crystal & symmetry & case & method & remark & calculated electronic band gap [eV] & measured \\
\hline
BeHg3Zn2S6 & Cm & - & HSE06@PBE & - & 1.5 & - \\
TlBiS2 & R-3m & - & WC & doubtful: the gap is so narrow that the bands may be crossed or inverted & 0.1 & band gap 0.4 eV \\
CoPtAl2 & P4/mmm & P = 6 GPa & PBE & - & 0.0 & - \\
Al3PAs2 & Cm & - & HSE06@PBE & - & 2.1 & - \\
BiTaS4 & P-6m2 & - & LDA & - & 0.0 & - \\
WMo2N3 & P-6m2 & -1% uniaxial strain along [0001] & PBEsol & - & 0.0 & - \\
CuTiPSb & P3m1 & P = 2 GPa & PBE & - & 0.0 & - \\
Ge2Sc2Se5 & P-3m1 & on the lattice of Ge2Ga2Se5 & r2SCAN+rVV10 & - & 0.9 & - \\
MgH2 & Imma & started as C2/m & PBE & - & 3.4 & - \\
Ga2B3N3P2 & Cm & at 15 GPa & PBE0@PBE & - & 2.4 & - \\
SnCdS2 & Cm & - & HSE06@PBE & - & 0.7 & - \\
ZrSi5N8 & Pm & - & GLLB-SC & - & 4.6 & - \\
S & P3121 & +1.6% biaxial strain in the (11-20) plane & HSE06@PBE & - & 2.6 & unstrained S (native sulfur, Fddd): band gap 2.6 eV (approximate) \\
GaAl2P3 & C222 & -3% (010) biaxial strain & rSCAN & - & 1.6 & - \\
Y2ScBiO6 & R3 & in the unit cell of La2ScBiO6 & PBEsol & - & 3.1 & - \\
WSSe & - & 2D form, uniaxial Δa/a0 = +1%, with a the shortest lattice vector & vdW-DF-C09 & - & 1.8 & - \\